At the PET-MAD (a learned potential) level, adsorbed oxygen on a single-layer Pt skin on Os(0001) (slab strained by +4%) shows an O adatom adsorption energy (1/4 ML) of -1.90 eV, an incremental adsorption energy of O from 1/4 to 1/2 ML coverage of -1.34 eV, a differential O chemisorption energy (1/2 → 1 ML) of -0.439 eV and a surface-normal vibrational wavenumber of O at 1/4 ML of 386 cm-1. At the PET-MAD (a learned potential) level, oxygen on a monolayer of Al on Re(0001) at +0.8% strain shows an O adatom adsorption energy (1/4 ML) of -5.50 eV, an incremental adsorption energy of O from 1/4 to 1/2 ML coverage of -5.21 eV, a differential O chemisorption energy (1/2 → 1 ML) of -6.18 eV and a surface-normal vibrational wavenumber of O at 1/4 ML of 374 cm-1. At the PET-MAD (a learned potential) level, oxygen on Cu(111) at +6% strain shows an O adatom adsorption energy (1/4 ML) of -2.98 eV, an incremental adsorption energy of O from 1/4 to 1/2 ML coverage of -1.91 eV, a differential O chemisorption energy (1/2 → 1 ML) of -0.215 eV and a surface-normal vibrational wavenumber of O at 1/4 ML of 394 cm-1. At the PET-MAD (a learned potential, free layers: 1, layers: 3) level, oxygen on Ti(0001) at +3% strain shows an O adatom adsorption energy (1/4 ML) of -7.30 eV, an incremental adsorption energy of O from 1/4 to 1/2 ML coverage of -7.20 eV, a differential O chemisorption energy (1/2 → 1 ML) of -6.39 eV and a surface-normal vibrational wavenumber of O at 1/4 ML of 487 cm-1. At the PET-MAD (a learned potential) level, chemisorbed O on 1 ML of Ni on Cu-covered Zn(0001) strained by -4% shows an O adatom adsorption energy (1/4 ML) of -3.68 eV, an incremental adsorption energy of O from 1/4 to 1/2 ML coverage of -2.56 eV, a differential O chemisorption energy (1/2 → 1 ML) of -0.801 eV and a surface-normal vibrational wavenumber of O at 1/4 ML of 551 cm-1. According to PET-MAD (a learned potential), O on Ir(111) under -2% strain has an O adatom adsorption energy (1/4 ML) of -2.68 eV, an incremental adsorption energy of O from 1/4 to 1/2 ML coverage of -2.27 eV, a differential O chemisorption energy (1/2 → 1 ML) of -0.859 eV and a surface-normal vibrational wavenumber of O at 1/4 ML of 516 cm-1. According to r2SCAN (VASP, four layers), adsorbed oxygen on a single-layer Co skin on Rh(111) (slab strained by -3%) has an O adatom adsorption energy (1/4 ML) of -3.00 eV, an incremental adsorption energy of O from 1/4 to 1/2 ML coverage of -2.43 eV and a differential O chemisorption energy (1/2 → 1 ML) of -1.80 eV. According to PET-MAD (a learned potential), O on Ni(111) under -4% strain has an O adatom adsorption energy (1/4 ML) of -3.37 eV, an incremental adsorption energy of O from 1/4 to 1/2 ML coverage of -2.12 eV, a differential O chemisorption energy (1/2 → 1 ML) of -0.0824 eV and a surface-normal vibrational wavenumber of O at 1/4 ML of 581 cm-1. According to PET-MAD (a learned potential), O on Ag(111) under +7% strain has an O adatom adsorption energy (1/4 ML) of -1.81 eV, an incremental adsorption energy of O from 1/4 to 1/2 ML coverage of -0.64 eV, a differential O chemisorption energy (1/2 → 1 ML) of 0.846 eV and a surface-normal vibrational wavenumber of O at 1/4 ML of 129 cm-1. According to PET-MAD (a learned potential), adsorbed oxygen on a single-layer W skin on Pt(111) (slab strained by +2%) has an O adatom adsorption energy (1/4 ML) of -5.46 eV, an incremental adsorption energy of O from 1/4 to 1/2 ML coverage of -5.62 eV, a differential O chemisorption energy (1/2 → 1 ML) of -4.91 eV and a surface-normal vibrational wavenumber of O at 1/4 ML of 510 cm-1. According to the mean of r2SCAN and BEEF-vdW, chemisorbed O on 1 ML of Tc on Ir-covered Re(0001) strained by +6% has an O adatom adsorption energy (1/4 ML) of -4.10 eV, an incremental adsorption energy of O from 1/4 to 1/2 ML coverage of -3.65 eV, a differential O chemisorption energy (1/2 → 1 ML) of -3.19 eV, a change in work function at a coverage of 1/4 monolayer of 0.11 eV, a surface-normal vibrational wavenumber of O at 1/4 ML of 434 cm-1 and a layer inversion energy for the two outermost layers under adsorbed oxygen of 0.60 eV per atom. According to r2SCAN (our DFT code, four layers), adsorbed oxygen on a single-layer Re skin on W(110) (slab strained by -2%) has an O adatom adsorption energy (1/4 ML) of -3.49 eV, an incremental adsorption energy of O from 1/4 to 1/2 ML coverage of -3.40 eV, a differential O chemisorption energy (1/2 → 1 ML) of -2.82 eV, a change in work function at a coverage of 1/4 monolayer of 0.11 eV and a surface-normal vibrational wavenumber of O at 1/4 ML of 516 cm-1. According to r2SCAN (VASP), O on Y(0001) under -3% strain has an O adatom adsorption energy (1/4 ML) of -6.45 eV, a change in work function at a coverage of 1/4 monolayer of 0.21 eV and a surface-normal vibrational wavenumber of O at 1/4 ML of 252 cm-1. According to BEEF-vdW (Quantum ESPRESSO), oxygen on Fe(110) at +4% strain has an O adatom adsorption energy (1/4 ML) of -3.31 eV, an incremental adsorption energy of O from 1/4 to 1/2 ML coverage of -2.50 eV, a differential O chemisorption energy (1/2 → 1 ML) of -1.59 eV, a change in work function at a coverage of 1/4 monolayer of 0.54 eV and a surface-normal vibrational wavenumber of O at 1/4 ML of 438 cm-1. At the PET-MAD (a learned potential) level, O/Al/Al/V(110) shows an O adatom adsorption energy (1/4 ML) of -5.49 eV, an incremental adsorption energy of O from 1/4 to 1/2 ML coverage of -5.23 eV, a differential O chemisorption energy (1/2 → 1 ML) of -5.62 eV and a surface-normal vibrational wavenumber of O at 1/4 ML of 458 cm-1. At the the mean of r2SCAN and BEEF-vdW level, the zinc (0001) surface with adsorbed O atoms shows an O adatom adsorption energy (1/4 ML) of -1.78 eV, an incremental adsorption energy of O from 1/4 to 1/2 ML coverage of -1.34 eV, a differential O chemisorption energy (1/2 → 1 ML) of 1.25 eV, a change in work function at a coverage of 1/4 monolayer of 1.45 eV, a surface-normal vibrational wavenumber of O at 1/4 ML of 416 cm-1 and a layer inversion energy for the two outermost layers under adsorbed oxygen of 0.00 eV per atom. According to the mean of r2SCAN and BEEF-vdW, O on Nb(110) under +1% strain has an O adatom adsorption energy (1/4 ML) of -4.86 eV, an incremental adsorption energy of O from 1/4 to 1/2 ML coverage of -4.62 eV, a change in work function at a coverage of 1/4 monolayer of -0.10 eV, a surface-normal vibrational wavenumber of O at 1/4 ML of 468 cm-1 and a layer inversion energy for the two outermost layers under adsorbed oxygen of 0.00 eV per atom. According to the mean of r2SCAN and BEEF-vdW, chemisorbed O on 1 ML of Pt on Os-covered Pd(111) strained by +3.5% has an O adatom adsorption energy (1/4 ML) of -1.03 eV, an incremental adsorption energy of O from 1/4 to 1/2 ML coverage of -0.685 eV, a differential O chemisorption energy (1/2 → 1 ML) of 0.245 eV, a surface-normal vibrational wavenumber of O at 1/4 ML of 390 cm-1 and a layer inversion energy for the two outermost layers under adsorbed oxygen of -0.51 eV per atom. According to PET-MAD (a learned potential), chemisorbed O on 1 ML of Pd on Ir-covered Nb(110) strained by +2% has an O adatom adsorption energy (1/4 ML) of -2.37 eV, an incremental adsorption energy of O from 1/4 to 1/2 ML coverage of -1.81 eV, a differential O chemisorption energy (1/2 → 1 ML) of -0.872 eV and a surface-normal vibrational wavenumber of O at 1/4 ML of 358 cm-1. According to the mean of r2SCAN and BEEF-vdW, oxygen on Au(111) at +1.5% strain has an O adatom adsorption energy (1/4 ML) of -0.18 eV, an incremental adsorption energy of O from 1/4 to 1/2 ML coverage of 0.522 eV, a differential O chemisorption energy (1/2 → 1 ML) of 1.66 eV, a change in work function at a coverage of 1/4 monolayer of 0.64 eV, a surface-normal vibrational wavenumber of O at 1/4 ML of 353 cm-1 and a layer inversion energy for the two outermost layers under adsorbed oxygen of 0.00 eV per atom. At the PET-MAD (a learned potential) level, chemisorbed O on 1 ML of Al on Re-covered Hf(0001) strained by -2.5% shows an O adatom adsorption energy (1/4 ML) of -5.52 eV, an incremental adsorption energy of O from 1/4 to 1/2 ML coverage of -5.34 eV, a differential O chemisorption energy (1/2 → 1 ML) of -6.01 eV and a surface-normal vibrational wavenumber of O at 1/4 ML of 461 cm-1. At the PET-MAD (a learned potential) level, O on Hf(0001) under -4% strain shows an O adatom adsorption energy (1/4 ML) of -7.14 eV, an incremental adsorption energy of O from 1/4 to 1/2 ML coverage of -6.78 eV, a differential O chemisorption energy (1/2 → 1 ML) of -6.35 eV and a surface-normal vibrational wavenumber of O at 1/4 ML of 495 cm-1. At the PET-MAD (a learned potential) level, oxygen on a monolayer of Ni on Cu on Ni(111) shows an O adatom adsorption energy (1/4 ML) of -3.71 eV, an incremental adsorption energy of O from 1/4 to 1/2 ML coverage of -2.57 eV, a differential O chemisorption energy (1/2 → 1 ML) of -0.792 eV and a surface-normal vibrational wavenumber of O at 1/4 ML of 552 cm-1. At the BEEF-vdW (VASP) level, the rhenium (0001) surface with adsorbed O atoms shows an O adatom adsorption energy (1/4 ML) of -3.44 eV, an incremental adsorption energy of O from 1/4 to 1/2 ML coverage of -3.35 eV and a differential O chemisorption energy (1/2 → 1 ML) of -3.05 eV.